Q: What does rev-vdW-DF2 give for Nb8Sn [Fmmm] (remark: doubtful: it includes the strain energy of another functional's geometry)?
A: The formation energy is 0.01 eV per atom.